Computed values

Crystal & Space group & Case & Theory & Remark & Height of the crossing point above the initial-state minimum in the configuration coordinate diagram, hole capture at q = +1 [eV] & Hole capture barrier from Marcus theory (initial charge state +1) [eV] \\
\hline
β-gallium(III) oxide & C2/m & (Vac_Ga + Ca_Ga) complex, first Ga site 4-coordinate by O, mean 1.84 Å, second Ga site 4-coordinate by O, mean 1.84 Å, spin-only moments 4 μB (charge +2) and 3 μB (charge +1), charge +1 in a higher-lying local minimum & HISS & it has rearranged away from the named sites; one charge is never the lowest (negative U); the same atoms are lower as another defect; the spin is unsure; the host also self-traps holes; such barriers missed their lab check, and real ones can be far lower & 0.00 & 0.00 \\